{"formula": "Nb (niobium)", "sg": "Im3̄m", "case": "under (112)[111̄] shear, all other stress components relaxed", "xc": "r2SCAN", "remark": "the structure may change to another form before the highest stress; past the first instability in r2SCAN", "effective elastic constant of the slowest sound wave at shear strain γ = 31.5% [GPa]": -3.1, "effective elastic constant of the slowest sound wave at shear strain γ = 38.5% [GPa]": -27.9}
{"formula": "the gas-phase dissociative electron attachment e⁻ + Pt(OH)(hfac) → Pt(hfac)⁻ + OH", "case": "hfac: hexafluoroacetylacetonato", "xc": "r²SCAN-D4//ωB97X-D3(BJ)", "remark": "not checked against measurements; a ground state's spin is unsure", "reaction threshold energy from thermochemistry at 0 K [eV]": 1.44}
{"formula": "near-interface N_O in an a-HfO₂/a-In₃GaZn₂O₈ stack", "case": "distance to interface 1 = 0.5 Å, in a-In₃GaZn₂O₈, nearest neighbors 1 × Ga, 1 × Hf, 1 × Zn", "xc": "HSE06", "remark": "one site in one model; a metastable level; the glass itself may hold the carrier; this method missed its lab check; includes rebonding", "configuration-coordinate difference ΔQ between the +1 and 0 charge states [amu^½ Å]": 13.0}
{"formula": "CoSi₂ (cobalt disilicide)", "sg": "Fm3̄m", "case": "interstitial hydrogen, ground-state configuration, H adjacent to 1 Co, H₂ gas as the H reservoir", "xc": "r2SCAN", "remark": "not checked against measurements", "E_sol (no ZPE) [eV]": 0.91, "dissolution energy including zero-point vibrational energy [eV]": 0.98}
{"formula": "intermediate of the gas-phase reaction MoO2Br2 + Si(OH)3(Si(OH)3) → MoO2(Si(OH)3)Br + SiBr(OH)3", "case": "singlet, whose only reacting bonds are the old Si-Si and the new Si-Br, off the path; second reactant: a molecular model of an oxygen vacancy, which is an Si-Si bond; surface modeled: silica", "xc": "PBE0-D3(BJ)//ωB97X-D3(BJ)", "remark": "not checked against measurements", "298 K enthalpy referenced to the isolated reactants [kJ/mol]": -26.0}
{"formula": "glassy phosphosilicate network of composition Si₃₂P₄O₇₄ with 0.125 P atoms per Si", "case": "reaction P-O + CH3OH → P-OCH3 + H-O of one molecule with one P-O bond, one 1.59 Å P–O bond chosen for a low transition state, attacked P bonded to 4 O, leaving O bonded to 1 P and 1 Si at 136° to the bond, in the product", "xc": "r²SCAN+rVV10", "remark": "the glass is a bond-switching model", "Bader charge on P at the site of attack [e]": 3.76, "Bader charge q(O) of the leaving atom [e]": -1.49, "Bader charge on the O atom of the molecule [e]": -1.35, "q_Bader(transferred H) [e]": 0.67}
{"formula": "F substituting for N in a TiN(001)/monoclinic HfO₂(010)/TiN(001) stack carrying 7.5 extra O atoms per nm²", "case": "in the interfacial atomic layer of the electrode at interface 1, 5 Ti nearest neighbours, areal density 9.4×10¹³ cm⁻²", "xc": "LAK", "remark": "one site in one model", "atoms-in-molecules (AIM) net charge on the fluorine atom [e]": -0.83}
{"formula": "In-Zn-O in the amorphous phase (In:Zn at. ratio 5:1)", "case": "O atom (neighbours In at 2.11 Å (which has 5 O), In at 2.25 Å (6 O), In at 2.30 Å (5 O), In at 2.34 Å (6 O); 2.25 Å from the defect) at an O vacancy (charge +2; the missing O was bonded to 4 In; nearest metals In at 2.3 Å, In at 2.7 Å, In at 2.7 Å, In at 2.8 Å and In at 3.4 Å)", "xc": "r²SCAN ΔSCF", "remark": "not checked against measurements; a learned potential made the glass; without the cell's charged background, about 0.2 eV higher per unit of positive charge", "ΔBE(O 1s) relative to the O mean in the defect-free film [eV]": 0.92}
{"formula": "baddeleyite (zirconia)", "case": "defect pair of a chlorine substitutional on oxygen and a niobium substitutional on zirconium, charge 0, spin 1, on the O site with 3 Zr at a mean 2.09 Å, about C1 symmetry, nucleus: O with 2 Zr at 2.04 to 2.08 Å and 1 Nb at 2.16 Å, 2.16 Å from the atom with the most spin", "xc": "HSE06", "¹⁷O A-tensor eigenvalue of smallest magnitude [MHz]": -0.36, "intermediate-magnitude principal value of the ¹⁷O hyperfine tensor [MHz]": 2.48, "¹⁷O principal hyperfine coupling constant (largest in magnitude) [MHz]": 5.18, "core-polarisation term of the isotropic ¹⁷O HFCC [MHz]": 0.86}
{"formula": "oxidation reaction between H₂O₂(aq) and the silicon-carbon bond of Si(OH)₂F-CH₃ (cluster representation of a low-permittivity organosilicate)", "case": "stepwise oxidation mechanism, 3 additional explicit waters, etchant concentration 1 mol/L", "xc": "ωB97M-V/SMD//B3LYP-D4", "remark": "this method missed its lab check; probably too high, as this functional overestimates saddles with a long O-O bond", "largest free energy barrier at 25 °C measured from the reactants or any preceding minimum [kJ/mol]": 158.8, "log10 of the Eyring rate constant per bond (s⁻¹) at 25 °C and 1 M etchant": -15.0, "Eyring log(k_2/M⁻¹ s⁻¹) per bond at 25 °C and infinite dilution": -15.0}
{"formula": "amorphous In-Ga oxide (In:Ga = 2:1)", "case": "In atom (bonded to 6 O at 2.06 to 2.30 Å) (the lower in coupling of 2 such), defect-free, quenched sample 7", "xc": "LAK on r²SCAN geometries", "remark": "such values missed their lab check, which had only other elements; a learned potential made the glass", "¹¹⁵In quadrupole coupling C_Q (eQV_zz/h) [MHz]": -232}
{"formula": "Ru(chd)(CO)3 adsorbed on Al-terminated RuAl(100) precovered with 22.3 Ru per nm²", "case": "1.61 nm² cell, chd: 1,3-cyclohexadiene", "xc": "rev-vdW-DF2", "remark": "the surface itself rearranges; the layer rearranges into a higher form than its reference, and a lower one may exist; an adsorbate's ring lies on the surface, and has nearly left its metal; it may split as it lands; the search may have missed a lower arrangement of the layer", "C-H bond length of the adsorbed species [Å]": 1.19, "longest intra-adsorbate C-O bond length [Å]": 1.32}